DFT results

Compound & System & Functional & Calculated density [g/cm3] & Effective frequency of the polar lattice vibrations [cm⁻¹] \\
\hline
Ba-doped monoclinic HfO$_2$ (P21/c) with Ba on 3.12% of cation sites and charge-compensating vacancies on 1.56% of O sites & epitaxially strained to the (001) plane of the polar phase at +1% biaxial strain, in its own lowest-energy orientation, single Hf$_{31}$BaO$_{63}$ SQS & r2SCAN+rVV10 & 9.996 & 328 \\